Calculated properties

| compound | case | theory | remark | result |
|---|---|---|---|---|
| α-cristobalite SiO2(101) surface with a single-silanol density of 4.9 nm⁻² | reaction O-Fe(C5H5)* + H2O + H2O → O-Fe(OH)* + CpH + H2O (co-reactant's ligand exchange; following O-H* + FeCp2 → O-Fe(C5H5)* + CpH; the grafted Fe is bonded to one O and one OH of the surface), 1.63 nm² surface cell | rev-vdW-DF2//r2SCAN+rVV10 | r2SCAN+rVV10 missed its lab check on barriers | barrier height referenced to the adsorbed state 1.00 eV; relative energy of the transition state (zero = separated reactants) -0.33 eV; E_b,rev referenced to the adsorbed products 1.27 eV; overall energy barrier including desorption (largest rise from any state to a later one) 1.86 eV |
| initially bare α-Al2O3(0001), after replacing 10.2 O per nm² by S | reaction O(surface) + H2S(g) → S(surface) + H2O(g), 1.37 nm² surface cell | RPA@PBEsol//r2SCAN+rVV10 | not checked against measurements; a rebuilt layer, which a real surface needn't reach | average reaction energy from zero to this coverage 0.87 eV |
| amorphous indium gallium zinc oxide with an atomic ratio of In:Ga:Zn = 5:1:6 | In atom (bonded to 6 O; 2.90 Å from the defect) at interstitial H (charge +1; as a hydroxyl; nearest metals Ga at 2.6 Å, In at 2.7 Å, In at 2.8 Å, In at 2.9 Å and Zn at 3.3 Å) | r2SCAN | not checked against measurements; a learned potential made the glass; without the cell's charged background, about 0.2 eV higher per unit of positive charge; with the core hole its sign may differ | initial-state ΔBE(In 1s) vs. the In mean in the defect-free film 0.25 eV; defect-induced initial-state shift in the In 1s binding energy of the same atom 0.35 eV |
| gas-phase dissociative ionization e⁻ + InCl3(OMe2) → InCl3 + Me2O⁺ + 2 e⁻ | - | CCSD(T)//ωB97X-D3(BJ) | not checked against measurements | thermochemical reaction threshold ΔE(0 K) 11.01 eV |
| [NbO(C2HO4)(C2O4)(H2O)2]⁰(aq) | pentagonal bipyramidal, singlet, ligand bound by 4 carboxyl O, protonated at carboxyl O; ligand, in any protonation state: oxalate | ωB97M-V/SMD//B3LYP-D4 with 12 explicit outer waters | - | total outer-water charge (IAO) 0.31 e |
| entrance-channel complex of the gas-phase Al(C2H5)3 + O → Al(CH3CH)(C2H5)2 + OH abstraction | spin multiplicity 3 | PBE0-D3(BJ)//ωB97X-D3(BJ) | not checked against measurements | 298 K enthalpy referenced to the isolated reactants -203.9 kJ mol⁻¹ |
| clean InP(110) surface | reaction Mg(C5H5)2(g) → MgC5H5* + C5H5* (dissociative adsorption; MgC5H5 goes to the In atom and C5H5 to the P atom) at two top atoms that face each other across a trough (bare In and bare P), 1.47 nm² surface cell | RPBE//r2SCAN+rVV10 | not checked against measurements | adsorption energy of the reactant before it reacts (negative values mean binding) 0.22 eV; energy of reaction, from isolated reactants to product 1.66 eV |
| the reaction Ru(Me-amd)2(CO)2* → Ru(Me-amd)(CO)2* + Me-amd* on Ru(0001) precovered with 5.0 CH3 per nm² | 1.59 nm² cell, Me-amd: N,N'-dimethylacetamidinate | rev-vdW-DF2 | this method missed its lab check on clean surfaces' barriers; any barrier to entering the layer is left out; DFT didn't follow the whole path | TS energy vs. gas-phase reactant -1.55 eV |
| MgZnO2 (Pmc2₁) with 12.5% In substitution for Zn (2.6×10²¹ cm⁻³) | ordered alloy, periodically repeated neutral dopants, lattice constants fixed at the undoped r2SCAN values, no SOC | r2SCAN | not checked against measurements | doping-induced valence band edge shift (aligned at the host cores) -0.106 eV; spectral weight retained by the valence band edge 94 %; In contribution to the valence band maximum 0.3 %; CBM energy of the doped crystal relative to the pristine CBM, after alignment at the host cores -0.402 eV; Bloch character retained by the conduction band edge 96 %; fraction of the conduction band edge state on indium 18 % |
| H interstitial in 5:1:3 (In:Ga:Zn) amorphous In-Ga-Zn oxide | 168-atom model no. 1 | HSE06 (relaxed in HSE06) | a learned potential made the glass; the activation energy is too high, to judge by measurements | minimax barrier for long-range diffusion starting at the lowest-energy site, charge state +1 1.19 eV |
| H-elimination step cyclo[C(CH2)CHCHCHCH]* → cyclo[C(CH)CHCHCHCH]* + H* on an Rh(100) slab | - | rev-vdW-DF2 | this method missed its lab check | activation energy from the adsorbed reactant 0.84 eV; TS energy vs. gas-phase reactant -3.22 eV |
| Si-doped GaP (F-43m, 3.9×10²⁰ cm⁻³, 1.56% of Ga sites substituted) | periodically repeated neutral dopants, lattice constants fixed at the undoped r2SCAN values, no SOC | r2SCAN | not checked against measurements | doped-to-undoped band velocity ratio at the Fermi surface, corrected for supercell band folding 0.95; spectral weight retained by the unfolded band at E_F 84 %; Si character of the band at the Fermi surface 4.1 %; host band weight on the substitution site before doping (at the Fermi surface) 1.0 % |
| DMATMS on bare IrO2(110) | undissociated, 0.83 molecules/nm² | r2SCAN+rVV10 | distant slab atoms move, so it may depend on the cell's size; the thin slab distorts; at best metastable, as a reacted form is lower in r2SCAN+rVV10 | net atoms-in-molecules (Bader) charge on the adsorbate 0.43 e; adsorbate-induced work-function shift, Δφ -1.49 eV |
| otherwise clean Si0.25Ge0.75(001)-2×1 | band of the bend of SiH bonded to two Ge and Si (4 modes per cell) at the reacting site before the step H* + H* → H2(g) (at the two atoms of one dimer (Si-H and Si-H)), cell area 2.5 nm² | r2SCAN+rVV10 | - | harmonic wavenumber of the lowest mode in the band 591 cm^-1; ω_harm (highest mode of the band) 623 cm^-1 |
| surface reaction SiH3CH3* ⟶ SiH2CH3* + H* over Si-terminated MnP-type RhSi (011) (b < a < c) bearing 12.6 Si per nm² of precoverage | surface cell area 1.58 nm² | rev-vdW-DF2 | this method missed its lab check on clean surfaces' barriers; the search may have missed a lower arrangement of the layer | activation energy from the adsorbed reactant 0.59 eV; E_a,rev (from separately adsorbed products) 1.34 eV; TS energy vs. gas-phase reactant 0.24 eV |
| a free-standing (111) film of 5 cation layers cut from cubic (Fm-3m) HfO2 | with 2 × (O replaced by NH) on each face per 44 Å² cell | LDA on r2SCAN+rVV10 geometries | not checked against measurements; the film left that phase as it relaxed, and what it became depends on the search; sensitive to the arrangement of H | size of the vacuum-level shift from one face to the other 0.00 eV |